Simulation summary

r2SCAN+rVV10 gives In2SrLiBr5 in Cmc2_1 a number of 5s electrons per indium atom in filled states of 1.9, an In 5s-band center vs. VBM (occupied states) of -2.70 eV, a number of 5p electrons per indium atom in filled states of 0.8, a number of 4p electrons per bromine atom in filled states of 5.6 and a Br 4p-band center vs. VBM (occupied states) of -2.78 eV. r2SCAN+U gives Ra2YCo3O7 in P2/m a number of 4d electrons per yttrium atom in filled states of 1.2, a centroid of the occupied Y 4d PDOS (EF = 0) of -3.88 eV, a number of 3d electrons per cobalt atom in filled states of 7.1, a centroid of the occupied Co 3d PDOS (EF = 0) of -3.94 eV, a number of 2p electrons per oxygen atom in filled states of 5.2 and a centroid of the occupied O 2p PDOS (EF = 0) of -3.15 eV.